Calculated properties

- orthorhombic MgCuPI in Pmm2, No. 25, neutral P antisite on the Cu site (PCu), 32 atoms per supercell, pure elements as reference: PET-MAD-S 1.6 (machine-learned potential) formation energy -0.16 eV
- Zr3N2S in P63/mmc, neutral N interstitial, 48-atom cell, from the pure elements: HSE06 (remark: doubtful: it includes the strain energy of another functional's geometry) formation energy 2.05 eV